C8H8O4Zn (space group P-1, No. 2), free carriers (electrons) by r²SCAN+SOC -> Seebeck coefficient at 600 K and a carrier concentration of 1e+18 cm⁻³ -625 μV/K, Seebeck coefficient at 600 K and a carrier concentration of 1e+19 cm⁻³ -427 μV/K, Seebeck coefficient at 600 K and a carrier concentration of 1e+20 cm⁻³ -230 μV/K, Seebeck coefficient at 600 K and a carrier concentration of 1e+21 cm⁻³ -46 μV/K